According to r2SCAN with HSE06 band edges, the Mn_i defect in β-silicon nitride (P63/m) (using elemental reference phases for the atomic chemical potentials) (remark: a lower state may be missing; not checked against measurements) has a defect charge state q (E_F at midgap) of 1 e.